DFT results

MACE-MPA-0+D3(BJ) (machine-learned potential) predicts that ordered Hf$_{0.25}$Zr$_{0.25}$Ti$_{0.5}$S$_2$ (No. 156) has a bulk modulus B of 42 GPa.
MACE-MPA-0 (machine-learned potential) gives Hg$_2$Mn$_2$MgTe$_5$ (No. 44) (remark: not the ground state) a bulk modulus B of 39 GPa.